First-principles data

Task: estimate the DFT (PBEsol) result for delta-Al3Ni2 (P-3m1) (uniaxial strain ε = +3% along [0001]) (remark: doubtful).
Answer: energy relative to the unstrained cell 10.28 meV/atom